Simulation summary

Measurements on CdGeAs2 (I-42d) find a thermal conductivity of 4.8 W/(m K), a thermal conductivity of 4.18 W/(m K) (single crystal, in the basal plane) and a thermal conductivity of 4.9 W/(m K) (298 K). According to DFT (PBEsol), chalcopyrite CdGeAs2 (I-42d, no. 122) has a lowest optical phonon frequency at Γ (imaginary shown as negative) of 41.35 1/cm, a direction-averaged lattice contribution to the thermal conductivity at 300 K of 6.473 W/m-K, an in-plane (⊥ c) lattice thermal conductivity at 300 K of 6.556 W/m-K, a c-axis phonon thermal conductivity κ_ph at T = 300 K of 6.307 W/m-K and a mean κ_lat of the monoisotopic crystal at T = 300 K of 6.540 W/m-K.

At the DFT-LDA level, SrSn2Ge2 (P-3m1, no. 164) shows a formation energy per atom of -0.31 eV atom⁻¹.

At the HSE12 level, Ta2NbV2 (Amm2, no. 38) (remark: doubtful: it relaxed to a cell whose proportions differ from the given one's by over 8%) shows a density of states within about 0.4 eV of the Fermi energy of 0.961 states/eV per atom and an alloy formation enthalpy from the I4/mmm parent compounds Ta3V2 and Nb3V2 of 1.362 meV atom⁻¹.

According to HISS, Zr2ZnIn (P4/mmm) has an average volume per atom of 20.1 Å3/atom.

According to rVV10, TeAsBr (P3m1, no. 156) (remark: without LO-TO splitting) has a highest optical phonon frequency at Γ of 216 1/cm.

At the HISS level, In7N2P4As (R3m, no. 160) (-2.25% strain along [11-20], no Poisson relaxation) shows an E(ε) − E(0) of 4.870 meV atom⁻¹ and a longitudinal stress in uniaxial tension (+) or compression (−) of -3.227 GPa.

At the hybrid DFT (HSE06) level, Sr3AlO (Pm-3m, no. 221) shows a lowest optical phonon frequency at Γ (imaginary shown as negative) of 85.63 1/cm.

According to DFT-LDA, Li2CdI4 (P-42m) (+2.4% biaxial strain in the (001) plane) has an average volume per atom of 33.4 Å3/atom.

At the hybrid DFT (HSE06) level, FrK2F3 (P-3m1) (+2.4% uniaxial strain along [0001], other dimensions held) shows a calculated direct gap E_g,dir of 7.064 eV, an E(ε) − E(0) of 1.682 meV atom⁻¹ and a longitudinal stress in uniaxial tension (+) or compression (−) of 0.986 GPa.

Experimentally, Sb2Se3 (phase not stated) has a smallest direct gap of 1.17 eV (polycrystal, stoichiometric). At the DFT-LDA level, Sb2Se3 (P21/m) (remark: doubtful: the gap is so narrow that the bands may be crossed or inverted) shows a calculated direct gap E_g,dir of 0.132 eV.

According to DFT (PBEsol), VFeB2 (Amm2) (at 10 GPa) has a lowest optical phonon frequency at Γ (imaginary shown as negative) of 282.9 1/cm.

At the DFT-LDA level, CuAl2-type FeGe2 (uniaxial strain ∥ [001]: -1.6%) shows a net spin moment of 0.36 μB/atom.